Ir2RhCo2Ca2B4 (Fmmm, orthorhombic) by DFT-r2SCAN => states at the Fermi level 0.41 per eV per atom